Simulation summary

When the reaction AgBr(g) + e⁻ → Ag⁺(g) + Br⁻(g) + e⁻ is calculated with r2SCAN-D4//ωB97X-D3(BJ) (remark: not checked against measurements), the Eth (thermochemical, 0 K) is 7.30 eV.

We ran binary-encounter-Bethe (BEB) theory on Hartree-Fock orbitals with an ωB97M-V threshold on gaseous GeH3(SH) (name: (sulfanyl)germane) (remark: not checked against measurements) and found that its total ionization cross section at an incident electron energy of 70 eV is 8.57 Å², its total ionization cross section at an incident electron energy of 100 eV is 7.95 Å², its total ionization cross section at an incident electron energy of 200 eV is 5.87 Å², its total ionization cross section at an incident electron energy of 500 eV is 3.25 Å² and its total ionization cross section at an incident electron energy of 1000 eV is 1.92 Å².

When Cu-doped ferromagnetic Co(0001) (one Co site substituted, 1.9 Å below the surface) is calculated with BEEF-vdW on rescaled rev-vdW-DF2 geometries (remark: the same calculation in rev-vdW-DF2 missed its lab check on pure metals), the Cu-for-Co substitutional energy E_subst (reference states: pure solid Cu, pure ferromagnetic solid Co) is 0.57 eV and the segregation energy relative to the equivalent site 4.0 Å below the surface (negative if this site is favored) is 0.10 eV.

We ran r²SCAN on [12̄10] symmetric tilt grain boundary with (101̄5) boundary plane in hcp Hf (remark: may depend on the cell's size) and found that its radius of the largest sphere that contains no nucleus is 2.39 Å.

When the aqueous equilibrium [Ni(OH)3(H2O)3]⁻ ⇌ [Ni(OH)4(H2O)]²⁻ + H2O + H⁺ is calculated with ωB97M-V/SMD//B3LYP-D4 with 12 explicit outer waters (remark: this method missed its lab check; the method's mean absolute error on like measurements is 1.6 log units), the pK_a at 25 °C is 15.2 and the ΔrG⦵(25 °C) is 86.9 kJ mol⁻¹.

When a vacancy of Te beside a vacancy of Te in the same plane in free-standing monolayer GaTe is calculated with rev-vdW-DF2 (remark: depends on the cell's size; not checked against measurements), the Eb (neutral pair from neutral constituents, energy cost of separating the pair) is 0.37 eV.

When Si_Sb in gallium antimonide (μi = μi(pure element) for every species) is calculated with r2SCAN+rVV10 with HSE06 band edges (remark: an unsure finite-size correction; not checked against measurements), the formation energy ΔEf with the Fermi level at the center of the bandgap is 0.52 eV and the most stable charge state with the Fermi level at midgap is -1 e.

When the gas-phase dissociation TiMe⁺ → Ti⁺ + CH3 is calculated with ωB97M-V//ωB97X-D3(BJ) (remark: not checked against measurements; unsure, as CCSD(T) disagrees), the dissociation energy (T = 0 K) is 2.45 eV.

When an O atom (bonded to 2 In and 1 Zn; 2.87 Å from the defect) at an O vacancy holding one H (charge +1; as H on metal; the missing O was bonded to 1 In, 1 Ga and 2 Zn; nearest metals Ga at 1.9 Å, Zn at 2.4 Å, Zn at 2.5 Å, In at 2.8 Å and Ga at 3.3 Å) in a-InGaZnO₄ (cooling rate 270 K/ps) is calculated with HSE06 on r2SCAN geometries (remark: such values missed their lab check; a learned potential made the glass), the C_Q (e²qQ/h) of ¹⁷O is 4.53 MHz.

We ran GGA-PBEsol on the band of the antisymmetric deformation of SiH3 bonded to Sn (2 modes per cell) at the reacting site after the step SiH4(g) → SiH3* + H* (at the two atoms of one dimer (bare Si and bare Sn)) on bare silicon (001) surface with a 2×1 reconstruction (cell area 2.4 nm²) (remark: not checked against measurements; the product may have lower forms; rough, from few k-points) and found that its in-plane IR intensity per cell (x + y) is 110 km/mol.

We ran harmonic transition-state theory on RPBE//rev-vdW-DF2 on H–acac bond cleavage in adsorbed Hacac to give acac* and H* on the (211) face of Ir (Hacac: acetylacetone (enol), acac: acetylacetonate) and found that its decadic logarithm of the forward rate coefficient in s⁻¹ at 200 °C is 6.7, its decadic logarithm of the forward rate coefficient in s⁻¹ at 300 °C is 7.9, its decadic logarithm of the forward rate coefficient in s⁻¹ at 400 °C is 8.7, its log10 of the backward rate constant in site⁻¹ s⁻¹ at 300 °C and unit coverages is 0.5 and its reactive sticking coefficient at 300 °C (log10) is -4.5.

We ran HSE06+rVV10 on r2SCAN+rVV10 geometries on single Mg atom on free-standing graphene with a C monovacancy whose 3 edge atoms are substituted by N (remark: the same calculation in r2SCAN+rVV10 missed its lab check) and found that its maximum binding energy over all sites, relative to the free atom (positive = bound) is 3.60 eV, its transition-state energy relative to the isolated atom, for passage through the sheet is -1.58 eV, its ΔE_min (ref. adatom on pristine sheet) is -3.43 eV and its transition-state energy for passing through the sheet, relative to an adatom on the pristine sheet is -1.41 eV.

When substitutional Mo at the Si site 0.3 Å below the Ni/Si-terminated NiSi(111) surface (b < a < c setting, Mo relaxes off-site) is calculated with BEEF-vdW on rescaled rev-vdW-DF2 geometries (remark: the same calculation in rev-vdW-DF2 missed its lab check on pure metals), the Mo-for-Si substitution energy vs. solid molybdenum and silicon is 1.93 eV and the segregation energy relative to the equivalent site 4.9 Å below the surface (negative if this site is favored) is -0.53 eV.

We ran transition-state theory on r2SCAN+rVV10 on (dimethylamino)dimethyl(octyl)silane adsorbed on amorphous Si3N4 with 4.3 NH2 and 4.3 NH per nm² (2.33 nm² cell) (remark: not checked against measurements; one patch of a glass that a learned potential made; the slab has a lower form) and found that its Arrhenius desorption activation energy of the intact molecule at 250 °C is 0.99 eV, its log10 of the desorption prefactor of the molecularly adsorbed species in s⁻¹ at 250 °C is 20.2, its decadic logarithm of the molecular desorption rate constant in s⁻¹ at 150 °C is 8.3, its decadic logarithm of the molecular desorption rate constant in s⁻¹ at 250 °C is 10.6 and its decadic logarithm of the molecular desorption rate constant in s⁻¹ at 350 °C is 12.1.

We ran r2SCAN+SOC + Boltzmann transport with a constant relaxation time on orthorhombic Cu2GeSe3 [Imm2] (r2SCAN structure, axes a < c < b) (remark: the same calculation in r2SCAN missed its lab check on Hall coefficients for a constant mean free path; it has a gap, or nearly one, in some functional, so may be no metal; a component's sign depends on the scattering that is assumed; so anisotropic that a polycrystal's value can lie far from the mean) and found that its ordinary Hall coefficient for B ∥ a and ωcτ ≪ 1 at 295 K (RH < 0 for electrons) is -128 ×10⁻¹⁰ m³/C, its ordinary Hall effect (OHE) coefficient in a weak b-axis magnetic field at 295 K (negative for electrons) is -39.6 ×10⁻¹⁰ m³/C, its low-field ordinary Hall coefficient RH at 295 K for B ∥ c is -148 ×10⁻¹⁰ m³/C and its ordinary RH at 295 K (low-field limit, directional average, negative if electron-like) is -105 ×10⁻¹⁰ m³/C.

We ran r2SCAN ΔSCF on an O atom (neighbours Ga at 1.84 Å (which has 5 O), Ga at 1.86 Å (4 O), Ga at 2.06 Å (5 O); 2.51 Å from the defect) at interstitial H (charge -1; as H on metal; nearest metals Ga at 1.6 Å, Ga at 2.6 Å, Ga at 3.1 Å, Ga at 3.2 Å and Ga at 3.3 Å) in amorphous indium-gallium oxide (1:5 In:Ga) (remark: not checked against measurements; a learned potential made the glass; usually not the lowest form at this charge; without the cell's charged background, about 0.2 eV higher per unit of positive charge) and found that its oxygen 1s core-level binding energy minus its mean value in the film without defects is -0.16 eV.

When the reaction C6H17N2Si* + H2O → SiMe2(NMe2)2 + OH* at a full inhibitor layer of bis(dimethylamino)dimethylsilane (bound by SiMe2(NMe2)2 → SiC6H17N2* + ½ H2; 2.0 per nm²) on bare Mo(110) (1.54 nm² cell, gas at 10 Pa) is calculated with transition-state theory on r2SCAN+rVV10 (remark: this method missed its lab check on layers' densities and losses; other bonds change too), the log kb (base 10, backward reaction, s⁻¹) at 250 °C is 2.2, the Arrhenius activation energy for product desorption into the gas phase at 250 °C is 0.91 eV, the lg(A/s⁻¹), desorption of the gaseous product, T = 250 °C is 21.1 and the lg(k_des/s⁻¹) for gaseous product desorption, T = 250 °C is 12.3.

We ran HISS on F on O's site in amorphous In-Ga-Zn oxide (In:Ga:Zn = 1:2:1) (at an O site originally bonded to Ga at 1.82 Å, Ga at 1.85 Å, Ga at 2.09 Å) (remark: a learned potential made the glass; not checked against measurements; one site in one model) and found that its reaction energy Er for occupying the vacant O site from ½F₂ (charge state going from 0 to +1, electron chemical potential at the CBM, negative if downhill) is -3.87 eV and its reaction energy Er for occupying the vacant O site from ½F₂ (charge state going from +2 to +1, electron chemical potential at the CBM, negative if downhill) is -5.75 eV.

We ran r2SCAN+rVV10 on monoclinic (P21/c) Hf0.75Zr0.25O2 with La on 12.5% of the cation sites and compensating vacancies on 3.12% of the O sites (stress-free, one quasi-random Hf21Zr7La4O62 cell) and found that its Z*(La), mean is 4.27 e, its Z*(Hf), mean is 5.12 e, its Z*(Zr), mean is 5.15 e and its Z*(O), mean is -2.59 e.

When the reaction Ti(cyclo[CCHCHCHCHCH])(C6H6)* → Ti(C6H6)* + cyclo[CCHCHCHCHCH]* on Si-terminated C49-TiSi2(021) (axes a < c < b) is calculated with harmonic transition-state theory on optB88-vdW//rev-vdW-DF2 (remark: the same calculation in rev-vdW-DF2 missed its lab check on barriers), the decadic logarithm of the forward rate coefficient in s⁻¹ at 200 °C is 8.5, the decadic logarithm of the forward rate coefficient in s⁻¹ at 300 °C is 9.4, the decadic logarithm of the forward rate coefficient in s⁻¹ at 400 °C is 10.0 and the log10 of the backward rate constant in site⁻¹ s⁻¹ at 300 °C and unit coverages is -0.1.

When Hf₀.₅Zr₀.₅O₂ (polar orthorhombic Pca2₁) doped with Sc on 6.25% of the cation sublattice and charge-balanced by vacancies on 1.56% of O sites ((111) film with εxx = εyy = -1% in the film plane, one quasirandom Hf₁₅Zr₁₅Sc₂O₆₃ supercell, monodomain, index 1 for the long axis, index 3 for the polarization direction relative to fluorite) is calculated with r²SCAN (remark: not checked against measurements), the C44 is 86 GPa, the C55 is 87 GPa and the C66 is 123 GPa.

We ran r2SCAN+rVV10 on wurtzite AlN with Gd on 16.7% of the cation sites ((0001) film at 0% biaxial strain, one quasi-random Al40Gd8N48 cell, uniform polarization reversal through the layered hexagonal structure) (remark: this method missed its lab check; real films switch at far lower fields) and found that its forward intrinsic coercive field (maximum-slope estimate from the switching path) is 36.2 MV/cm and its intrinsic switching field from the maximum slope of the energy path, backward is 35.4 MV/cm.

When the gas-phase reaction Si3H8 + H2O → SiH2(SiH3)(OH) + SiH4 is calculated with ωB97M-V//PBE0-D3(BJ) (remark: not checked against measurements), the enthalpy change of the reaction at 298 K is -75.4 kJ mol⁻¹, the ΔrG (298 K, 1 bar) is -73 kJ mol⁻¹, the ΔrG (500 K, 1 bar) is -72 kJ mol⁻¹ and the ΔrG (700 K, 1 bar) is -72 kJ mol⁻¹.

We ran r2SCAN+rVV10+SOC on an extra Sb atom on the surface of free-standing pentagonal monolayer PdSe₂ (remark: such values missed their lab check) and found that its (+/0) donor level above the valence band is 0.26 eV, its (+/0) donor level below the conduction band is 1.35 eV, its (+1/0) charge transition level relative to the vacuum level is -5.35 eV, its (0/-) acceptor level above the valence band is 1.34 eV, its (0/-) acceptor level below the conduction band is 0.27 eV and its (0/-1) charge transition level relative to the vacuum level is -4.27 eV.

We ran HSE on Fe_Zr in monoclinic zirconia (charge 0, spin 2, about C1 symmetry, nucleus: O with 3 Zr at 2.10 to 2.20 Å and 1 Fe at 2.31 Å, 2.31 Å from the atom with the most spin) (remark: the ground state is unsure) and found that its l = 1 component of the spin population in the atom's PAW sphere is 0.044 electrons.

We ran B3LYP-D4/C-PCM with no outer waters on [Au(H₂O)₂]+ in aqueous media (linear, S = 0) and found that its highest vibrational wavenumber in the harmonic approximation is 3772 cm⁻¹.

When gaseous Fe(iPr-amd) (name: (N,N'-diisopropylacetamidinato)iron) is calculated with ωB97M-V//ωB97X-D3(BJ) (remark: the quartet is spin-contaminated, so the true gap may differ much; a ground state's spin is unsure), the electronic energy of the quartet relative to the sextet is 0.00 eV.

We ran ωB97X-D3(BJ) on gaseous BiBr2 (name: bismuth dibromide) and found that its centre-to-ligand Bi–Br distance is 2.551 Å and its Br–Bi–Br angle is 99 deg.

We ran RPBE//r2SCAN+rVV10 on the reaction H* + H* → H2(g) (recombinative desorption) at neighbouring atoms of two dimers in one row (Ge-H and Ge-H) on otherwise clean Ge(001)-2×1 with one C atom as the first atom's dimer partner (2.56 nm² surface cell) (remark: not checked against measurements; a structure isn't fully relaxed; its electronic state is in doubt) and found that its reaction energy to the adsorbed products, before desorption is 0.93 eV.

When an O atom (bonded to 2 In and 1 Ga; 3.42 Å from the defect) at interstitial H (charge -1; as a hydroxyl; nearest metals Ga at 2.4 Å, Zn at 2.5 Å, Ga at 2.8 Å, Ga at 2.9 Å and In at 3.0 Å) in amorphous InGaZnO_x (In/Ga/Zn molar ratio 4/2/3) is calculated with r²SCAN (remark: such values missed their lab check; a learned potential made the glass; it may ionize in a larger cell; metals trap two of the electrons, and in HSE06 such forms are almost never as stable as charge +1; includes a lasting rearrangement of the glass), the C_Q (e²qQ/h) of ¹⁷O is 4.23 MHz and the ηQ is 0.37.

When the etch step (*O)2SiF2 + CH3F(g) → (*O)SiF3 + *OCH3 (CH3F breaking the Si-O back bond; once the site has reacted with 1 HF) on OH-functionalized amorphous SiO₂ at 4.1 OH/nm² (Si center, neighbors before reaction F (1.57 Å), F (1.58 Å), O (1.60 Å) and O (1.61 Å), scission of the 1.61 Å bond, 1.45 nm² cell) is calculated with HSE06-D3(BJ)//r2SCAN+rVV10 with a CCSD(T) cluster correction (remark: not checked against measurements; one patch of a glass that a learned potential made; one site of one small amorphous model; the surface is metastable, as it has a lower form), the initial-state adsorption energy Ead (negative for binding) is -0.36 eV and the ΔE (separated reactants → product) is -0.45 eV.

We ran ωB97X-D3(BJ) on gaseous Hf(MeCp)2 (name: bis(methylcyclopentadienyl)hafnium) (remark: a ground state's spin is unsure) and found that its shortest centre–ligand Hf–C bond distance is 2.415 Å, its center-to-ligand d_max(Hf–C) is 2.519 Å and its MeCp-Hf-MeCp angle is 151 degrees.